Simulation summary

Ni₂Al₃ (P-3m1, trigonal), Be_Al defect, the lowest of the inequivalent sites
functional: DFT-r2SCAN
remark: not checked against measurements
dissolution energy of Be with elemental bulk Be and Al as reference states: 0.99 eV

In-Zn-O in the amorphous phase (In:Zn at. ratio 2:1), In atom (bonded to 5 O; 3.17 Å from the defect) at interstitial H (charge +1; as a hydroxyl; nearest metals Zn at 2.4 Å, In at 2.8 Å, In at 2.8 Å, In at 2.9 Å and In at 3.2 Å)
functional: LAK on r²SCAN geometries
remark: such values missed their lab check, which had only other elements; a learned potential made the glass; the sign means little, as η is near 1
nuclear quadrupole interaction constant C_Q(¹¹⁵In): -200 MHz

monoclinic HfO₂ (P2₁/c, monoclinic), Nb_Hf-V_Hf, charge -3, atom: O with 1 Nb at 1.85 Å and 1 Hf at 2.02 Å, 1.9 Å from the defect
functional: r²SCAN ΔSCF
remark: such values missed their lab check
O 1s XPS chemical shift vs. the equivalent site in the defect-free crystal: -0.76 eV
O 1s core-level binding energy shift relative to the average over O sites in the perfect crystal: -1.00 eV
O 1s initial-state CLS vs. the equivalent site in defect-free bulk: -0.39 eV
ΔEB(O 1s) due to final-state effects (vs. the same site in the pristine host): -0.37 eV

interstitial H in amorphous In-W-O with an In/W atomic ratio of 5/1, 165-atom sample no. 6
functional: HSE06 (relaxed in HSE06)
remark: a learned potential made the glass; not checked against measurements; the RPA puts such levels lower in energy
(+1/-1) CTL below the CBM (minimum-energy site for each charge, hydridic H only at -1): -0.69 eV
(+1/-1) charge transition level below the conduction band minimum, between the most stable site of each charge state: -0.32 eV

SiC (F-43m, cubic), in biaxial tension in (111), equal strains in the plane, free along its normal
functional: DFT-PBEsol
in-plane Cauchy stress (σ1 + σ2)/2 under 12% biaxial strain: 41.3 GPa
in-plane Cauchy stress (σ1 + σ2)/2 under 14% biaxial strain: 43.8 GPa
in-plane Cauchy stress (σ1 + σ2)/2 under 16% biaxial strain: 45.4 GPa
in-plane Cauchy stress (σ1 + σ2)/2 under 18% biaxial strain: 46.3 GPa
in-plane Cauchy stress (σ1 + σ2)/2 under 20% biaxial strain: 46.6 GPa
in-plane Cauchy stress (σ1 + σ2)/2 under 22% biaxial strain: 46.3 GPa

monoclinic Ga₂O₃, Ca_Ga-Zn_Ga, charge -1, spin 1/2, on the Ga site with 4 O at a mean 1.84 Å and the Ga site with 6 O at a mean 2.00 Å, about C1 symmetry, nucleus: Ca with 6 O at 2.18 to 2.32 Å, part of the defect, 2.24 Å from the atom with the most spin
functional: DFT-HSE06
⁴³Ca quadrupolar coupling constant CQ: 3.07 MHz
EFG asymmetry parameter η: 0.66
N↑ − N↓ in the atom's Voronoi cell: -0.003 electrons
Ns↑ − Ns↓ in the atom's PAW sphere: -0.001 electrons
d contribution to the site's PAW-sphere spin magnetisation: -0.002 electrons

Ru (Fm-3m, cubic), in tension along [210], other stresses relaxed
functional: DFT-r2SCAN
remark: past the first instability in r2SCAN
transverse strain ε_[001] under an applied tensile strain of 7.5%: -2.6 %
transverse strain ε_[001] under an applied tensile strain of 10%: -3.5 %
transverse strain ε_[001] under an applied tensile strain of 12.5%: -4.2 %
transverse strain ε_[001] under an applied tensile strain of 15%: -5.1 %
transverse strain ε_[001] under an applied tensile strain of 16.1%: -5.7 %
transverse strain ε_[001] under an applied tensile strain of 17.5%: -6.4 %

CoAl (Pm-3m, cubic), in tension along [100], other stresses relaxed
functional: RPBE
remark: past the first instability in r2SCAN
true tensile stress σ at ε = 42.5%: 33.3 GPa
true tensile stress σ at ε = 45%: 35.1 GPa
true tensile stress σ at ε = 47.5%: 36.5 GPa
true tensile stress σ at ε = 50%: 37.7 GPa
true tensile stress σ at ε = 52.5%: 38.6 GPa
true tensile stress σ at ε = 55%: 39.3 GPa

wurtzite AlN, Ca_Al-Hᵢ, in its lowest form at each charge
functional: DFT-HSE06
remark: the pair may not be bound; not checked against measurements
(0/2-) level relative to the valence band maximum: 4.16 eV
pressure dependence of the (0/-2) level above EV, d(ET − EV)/dP: 9 meV/GPa
rate of change with pressure of EC − ET for the (0/-2) level: 35 meV/GPa

the gas-phase dissociation SbCl3(py)⁺ → SbCl3 + pyridine⁺, py: pyridine
functional: ωB97M-V//ωB97X-D3(BJ)
remark: not checked against measurements
dissociation energy (T = 0 K): 0.99 eV

second transition state in the aqueous cleavage of the Si-C bond of SiF3-CH2Si(OH)3 (a cluster model of SiC or SiCO) by HF, 3 further explicit waters, etchant at 1 mol/L, associative path; at this point: Si-O forms, Si-C breaks and H transfer
functional: ωB97M-V/SMD//B3LYP-D4
Si–C(leaving group) Wiberg bond index: 0.50
IAO charge on the central Si atom: 2.03 e
IAO charge on the leaving C: -1.16 e

2-atom bismuth nucleus on the surface of monolayer WS₂, lowest form found, unreacted with the surface
functional: HSE06+D3(BJ)//r²SCAN+rVV10
remark: the same calculation in r2SCAN+rVV10 missed its lab check
Eb/n relative to isolated adatoms (positive = attractive): 1.06 eV
energy cost of splitting off one atom as an isolated adatom: 2.13 eV
E_bind per atom, free-atom reference (positive = stable): 1.58 eV